First-principles data

BaSr3Ca2Mo2O12 in P-4m2 by r²SCAN (remark: doubtful: the cell and its end members may not have kept one structure) -> mixing enthalpy with respect to Fm-3m Ba2CaMoO6 and Fm-3m Sr2CaMoO6 1.172 meV atom⁻¹
BaSrCaMoO6 in F-43m by PET-OMAD-S (machine-learned potential) -> mixing enthalpy with respect to Fm-3m Ba2CaMoO6 and Fm-3m Sr2CaMoO6 2.682 meV atom⁻¹
Ba3SrCa2Mo2O12 in P-4m2 by r²SCAN (remark: doubtful: the cell and its end members may not have kept one structure) -> mixing enthalpy with respect to Fm-3m Ba2CaMoO6 and Fm-3m Sr2CaMoO6 1.257 meV atom⁻¹